With HSE06 on r2SCAN geometries, we obtain for lithium-doped CdTe (F-43m) with a dopant concentration of 9.0×10²⁰ atoms/cm³ (6.25% of the cadmium replaced) (regular array of uncharged dopant atoms, r2SCAN+rVV10-optimized cell of the undoped host, spin-orbit effects omitted) (remark: not checked against measurements) an E_VBM − EF of 0.198 eV and a depth of the Fermi level below the CBM of 1.853 eV.

Calculations on C-doped BP (F-43m, 6.25% of P sites substituted, 2.7×10²¹ cm⁻³) (periodically repeated neutral dopants, lattice constants fixed at the undoped r2SCAN values, no SOC) with TASK on r2SCAN geometries (remark: not checked against measurements) yield an E_VBM − EF of 0.620 eV and a depth of the Fermi level below the CBM of 2.117 eV.

With HSE06 on r2SCAN geometries, we obtain for carbon-doped AlP (F-43m) with a dopant concentration of 7.6×10²⁰ atoms/cm³ (3.12% of the phosphorus replaced) (periodically repeated neutral dopants, lattice constants fixed at the undoped r2SCAN values, no SOC) (remark: not checked against measurements) a Fermi energy below the valence band edge for jellium doping of the pure host to the same hole density of 0.139 eV.

Calculations on carbon-doped AlSb (F-43m) with a dopant concentration of 2.7×10²⁰ atoms/cm³ (1.56% of the antimony replaced) (regular array of uncharged dopant atoms, r2SCAN+rVV10-optimized cell of the undoped host, spin-orbit effects omitted) with r²SCAN (remark: not checked against measurements) yield an E_VBM − EF of 0.101 eV and a depth of the Fermi level below the CBM of 1.532 eV.

Calculations on beryllium-doped SiGe (F-43m) with a dopant concentration of 3.7×10²⁰ atoms/cm³ (1.56% of the silicon replaced) (non-SOC calculation, ordered alloy host at its undoped r2SCAN lattice constants, periodic neutral impurity array) with TASK on r2SCAN geometries (remark: not checked against measurements) yield a rigid-band EV − EF of the undoped host at the same hole density of 0.329 eV and a N(EF) of the undoped host with rigid bands at the same hole concentration of 3.6e+21 per eV per cm³.

Calculations on Cd-doped GaSb (F-43m, 6.25% of Ga sites substituted, 1.1×10²¹ cm⁻³) (regular array of uncharged dopant atoms, r2SCAN+rVV10-optimized cell of the undoped host, spin-orbit effects omitted) with TASK on r2SCAN geometries (remark: not checked against measurements) yield an E_VBM − EF of 0.384 eV and a depth of the Fermi level below the CBM of 1.246 eV.

With LAK on r2SCAN geometries, we obtain for magnesium-doped GaP (F-43m) with a dopant concentration of 3.9×10²⁰ atoms/cm³ (1.56% of the gallium replaced) (periodically repeated neutral dopants, lattice constants fixed at the undoped r2SCAN values, no SOC) (remark: not checked against measurements) a Fermi energy below the valence band edge for jellium doping of the pure host to the same hole density of 0.131 eV.